Simulation summary

* Ti5La5KO18 (space group R3): r2SCAN low-frequency dielectric constant 89.5
* NiSiS (space group Pca21): HSE06 calculated bandgap energy 0.82 eV
* SnBaNa2S4 (space group I-42d): r2SCAN ion-clamped dielectric constant 4.49, lowest optical phonon frequency at Γ 66 cm^-1, maximum zone-center phonon frequency with LO-TO splitting 382 cm^-1, average polar-mode frequency ⟨ω⟩ 126 cm^-1
* SrCaBeN2 (space group P4/mmm): r2SCAN E_f -1.03 eV/atom
* cubic perovskite cesium calcium fluoride (space group Pm-3m): r2SCAN density 4.14 g/cm^3, decomposition energy (negative if stable) -11 meV/atom, cohesive energy 4.82 eV/atom
* tetragonal zircon BVO (space group I41/amd), temperature: 300: Boltzmann equation in PET-MAD, on a structure that the potential relaxed and DFT didn't coherence fraction κ_C/κ_L at 300 K (MLIP, BTE) 21 %, 4-phonon scattering normalised by total scattering for heat-transporting modes at 300 K (phonon Boltzmann equation, MLFF) 17 %, mean free path above which phonons carry half of the heat at 300 K (Boltzmann transport, machine-learned potential) 4.8 nm
* InZrSc2 (space group P4/mmm), compare: mixture: PBE volume per atom (PBE) 22.71 Å^3/atom, formation energy (DFT-PBE) -0.254 eV/atom, highest PBE-calculated magnetic moment on any atom 0.00 μ_B
* WFeGe (space group F-43m), temperature: 300: Boltzmann equation in PET-OMat, on a structure that the potential relaxed and DFT didn't mean LTC at 300 K (phonon Boltzmann equation, machine-learned force field) 28.58 W m⁻¹ K⁻¹, lattice contribution to the thermal conductivity at 300 K, maximum over all directions (Boltzmann transport, machine-learnt potential) 28.58 W m⁻¹ K⁻¹, MLIP-BTE phonon thermal conductivity at 300 K, minimised over all directions 28.58 W m⁻¹ K⁻¹, ratio of largest to smallest principal lattice thermal conductivity at 300 K from the phonon Boltzmann equation with a machine-learnt potential 1.00, average lattice thermal conductivity without isotope scattering at 300 K from the Boltzmann transport equation with a machine-learned interatomic potential 29.86 W m⁻¹ K⁻¹, average phonon linewidth-to-frequency ratio at 300 K from the Boltzmann transport equation with a machine-learned interatomic potential 0.5 %
* AlBe4C3 (space group R-3m): r2SCAN magnetic moment per atom 0.00 μB per atom
* VAsP (space group C2/m): r2SCAN density 5.80 g/cm^3, decomposition energy (negative if stable) 107 meV/atom, cohesive energy 4.15 eV/atom, total density of states (TDOS) at E_F 0.11 per eV per atom
* lutetium oxysulfide (space group P-3m1), temperature: 300: Boltzmann equation in r2SCAN directionally averaged lattice contribution to the thermal conductivity at 300 K (DFT, r2SCAN) 15.07 W m⁻¹ K⁻¹, lattice contribution to the thermal conductivity along the least conducting axis at 300 K, calculated by solving the BTE with the r²SCAN functional 11.12 W m⁻¹ K⁻¹, lattice thermal conductivity anisotropy ratio κ_max/κ_min at 300 K (BTE, r2SCAN) 1.53, mean relative phonon linewidth at 300 K (r2SCAN) 1.1 %, wave-like tunneling fraction of the lattice thermal conductivity at 300 K from the Boltzmann transport equation with r2SCAN 1 %
* AgI3 (space group P-6m2): r2SCAN E_f -0.05 eV/atom
* K2Dy3O10B3 (space group Cm): r2SCAN max. k_t² 11.0 %, d_33,max 23.3 pC/N, highest longitudinal piezoelectric stress constant 1.37 C m⁻², largest thin-film transverse piezoelectric coefficient e31,f 1.52 C m⁻², highest longitudinal piezoelectric g constant 149.0 mV m/N, maximum energy harvesting figure of merit e31,f²/ε 14.2 GPa
* SnY2Te5Se2 (space group Cmcm): r2SCAN+rVV10 planar-surface α_s 42 %, negative of the ratio of the real to the imaginary part of the permittivity at 633 nm 0.93, reflectance (633 nm) 63 %, visible light transmittance of a film 10 nm thick 53 %, variation of reflectance R with polarisation at 633 nm 48 points, intermediate principal plasma energy normalized to the largest 1
* TiVO6H4 (space group C2): r2SCAN+rVV10 volume 8.4 Å^3/atom
* RuO2 (space group Pa-3): r2SCAN, for the best-conducting or the mean polarisation energy ħω_pl of the lowest plasma resonance (highest-conductivity or mean polarisation) 10.99 eV